First-principles data

Q: What does r²SCAN+rVV10 give for one Ga atom on free-standing graphene with a Stone-Wales defect (where it lands)?
A: The net atomic charge of Ga from Bader analysis is 0.57 e and the nearest-neighbour Ga–C distance is 2.45 Å.